Calculated properties

ruthenium (0001) surface with an ordered (2×2) oxygen adlayer in hcp hollows at 1/4 monolayer coverage, reaction Ru(EtCp)2 → C14H17Ru* + H* (by C-H scission, with the H going to the surface's O; Ru(EtCp)2 = bis(ethylcyclopentadienyl)ruthenium) at a full inhibitor layer of butanethiol (bound by BuSH → C4H9S* + ½ H2; 5.7 per nm²), less one molecule per cell,, 1.76 nm² supercell | r²SCAN+rVV10 (remark: not checked against measurements; from a constrained structure, not a true saddle; the inhibitors move aside, over an unknown barrier; the reference layer relaxed to a lower form) | transition-state energy referenced to the reactants at infinite separation 2.96 eV | transition-state energy relative to the adsorbed state 3.57 eV | E_TS(inhibited) − E_TS(uninhibited), each at its best site 3.77 eV
bare Cu(111) surface, reaction [C5H4N]* + Ru(PhEt)(Et-chd) → [C5H4N]Ru(PhEt)* + Et-chd (Ru(PhEt)(Et-chd) = (1-ethyl-1,4-cyclohexadiene)(ethylbenzene)ruthenium) at a full inhibitor layer of pyridine (bound by pyridine → C5H4N* + ½ H2; 4.7 per nm²), less one molecule per cell,, 1.48 nm² supercell | optB88-vdW//r²SCAN+rVV10 (remark: not checked against measurements; from a constrained structure, not a true saddle) | transition-state energy referenced to the reactants at infinite separation 1.67 eV | transition-state energy relative to the adsorbed state 2.83 eV
a-HfO₂ slab with 6.7 surface OH per nm², reaction O-H* + HfCl4 → O-HfCl3* + HCl at a full inhibitor layer of 1-hexyne (bound by BuCCH + OH* → C6H9* + H2O; 5.0 per nm²), less one molecule per cell,, 1.19 nm² supercell | optB88-vdW//r²SCAN+rVV10 (remark: not checked against measurements; from a constrained structure, not a true saddle; one patch of a glass that a learned potential made; the true top may be higher) | transition-state energy referenced to the reactants at infinite separation -0.27 eV | transition-state energy relative to the adsorbed state 0.51 eV | E_TS(inhibited) − E_TS(uninhibited), each at its best site 1.22 eV
clean (100) surface of TiN, reaction [C2H5S2]* + Ru(tmm)(CO)3 → [C2H5S2]Ru(tmm)(CO)2* + CO (Ru(tmm)(CO)3 = tricarbonyl(trimethylenemethane)ruthenium) at a full inhibitor layer of 1,2-ethanedithiol (bound by ethanedithiol → C2H5S2* + ½ H2; 3.4 per nm²), 1.78 nm² supercell | rev-vdW-DF2//r²SCAN+rVV10 (remark: not checked against measurements; an unconfirmed saddle; its electronic state is in doubt; the reference layer relaxed to a lower form) | transition-state energy referenced to the reactants at infinite separation 1.23 eV | transition-state energy relative to the adsorbed state 1.61 eV
bare W(110), reaction [C2H6N]* + Hf(MeCp)2Me2 → Me* + [C2H6N]Hf(MeCp)2Me (Hf(MeCp)2Me2 = dimethylbis(methylcyclopentadienyl)hafnium) at a full inhibitor layer of bis(dimethylamino)dimethylsilane (bound by SiMe2(NMe2)2 → SiC4H12N* + C2H6N*; 1.3 per nm²), 1.48 nm² cell | optB88-vdW//r²SCAN+rVV10 (remark: not checked against measurements; from a constrained structure, not a true saddle) | transition-state energy referenced to the reactants at infinite separation 2.31 eV | transition-state energy relative to the adsorbed state 3.15 eV
SiOCH, modeled as methylated amorphous SiO₂ with 2.8 Si-CH₃ and 1.4 OH per nm², reaction [C7H18NO2Si]* + Ru(tmm)(CO)3 → [C7H18NO2Si]Ru(tmm)(CO)2* + CO (Ru(tmm)(CO)3 = tricarbonyl(trimethylenemethane)ruthenium) at a full inhibitor layer of (3-aminopropyl)triethoxysilane (bound by APTES + H* → SiC7H18NO2* + C2H6O; 0.7 per nm²), 1.45 nm² supercell | HSE06-D3(BJ)//r²SCAN+rVV10 (remark: not checked against measurements; an unconfirmed saddle; one patch of a glass that a learned potential made; the slab may have a lower form) | transition-state energy referenced to the reactants at infinite separation 1.24 eV | transition-state energy relative to the adsorbed state 1.97 eV